At the PBE+U level, Ca8MnSi2O14 (#5) shows a calculated gap between filled and empty bands at the mesh's k-points, which can be wider than the band gap (0 if under 0.1 eV) of 2.13 eV.
According to PBE, Ba2Mn5C4 (barium manganese carbide) (#42) has a calculated gap between filled and empty bands at the mesh's k-points, which can be wider than the band gap (0 if under 0.1 eV) of 0.00 eV.
At the PBE+U level, NaEu2AlP3 (C2/m) shows a calculated gap between filled and empty bands at the mesh's k-points, which can be wider than the band gap (0 if under 0.1 eV) of 0.12 eV.
According to PBE+U, AgCoHfF7 (silver cobalt hafnium fluoride) (#63) has a calculated gap between filled and empty bands at the mesh's k-points, which can be wider than the band gap (0 if under 0.1 eV) of 2.60 eV.
According to PBE+U, Gd3Ni6Si2 (Im-3m) has a calculated gap between filled and empty bands at the mesh's k-points, which can be wider than the band gap (0 if under 0.1 eV) of 0.00 eV.
According to PBE, HoRhCoIn4 (Pnma) (remark: 4f levels left out) has a calculated gap between filled and empty bands at the mesh's k-points, which can be wider than the band gap (0 if under 0.1 eV) of 0.00 eV.
At the PBE+U level, Mg4GdCu intermetallic (#65) shows a calculated gap between filled and empty bands at the mesh's k-points, which can be wider than the band gap (0 if under 0.1 eV) of 0.00 eV.
At the PBE level, DyNiGa4 intermetallic (#63) (remark: 4f levels left out) shows a calculated gap between filled and empty bands at the mesh's k-points, which can be wider than the band gap (0 if under 0.1 eV) of 0.00 eV.
At the r2SCAN level, Cr3AlB6O15 (#146) shows a calculated gap between filled and empty bands at the mesh's k-points, which can be wider than the band gap (0 if under 0.1 eV) of 3.00 eV.
According to r2SCAN, AgCdNiF6 (silver cadmium nickel fluoride) (#163) has a calculated gap between filled and empty bands at the mesh's k-points, which can be wider than the band gap (0 if under 0.1 eV) of 0.00 eV.
At the r2SCAN level, Ni6MoO12 (R-3) shows a calculated gap between filled and empty bands at the mesh's k-points, which can be wider than the band gap (0 if under 0.1 eV) of 0.00 eV.
At the r2SCAN level, RbFePO4 (#4) shows a calculated gap between filled and empty bands at the mesh's k-points, which can be wider than the band gap (0 if under 0.1 eV) of 0.93 eV.
At the r2SCAN level, TlMnGeO4 (#62) shows a calculated gap between filled and empty bands at the mesh's k-points, which can be wider than the band gap (0 if under 0.1 eV) of 0.00 eV.
At the r2SCAN level, W2MnO6 (tungsten manganese oxide) (#1) shows a calculated gap between filled and empty bands at the mesh's k-points, which can be wider than the band gap (0 if under 0.1 eV) of 0.16 eV.
According to r2SCAN, ordered Ba0.25Ca0.75MnF4 (#8) has a calculated gap between filled and empty bands at the mesh's k-points, which can be wider than the band gap (0 if under 0.1 eV) of 2.81 eV.
According to r2SCAN, Cs2Cr2P2O7 (#44) has a calculated gap between filled and empty bands at the mesh's k-points, which can be wider than the band gap (0 if under 0.1 eV) of 0.40 eV.